Simulation summary

trigonal ordered HgS0.5Se0.5 [P3m1] / PET-MAD-S 1.6 (machine-learned potential) (remark: without LO-TO splitting) / highest zone-center phonon 261 cm⁻¹
tetragonal Al2InN3 [I-4m2] / PET-MAD-S 1.6 (machine-learned potential) (remark: without LO-TO splitting) / highest zone-center phonon 753 cm⁻¹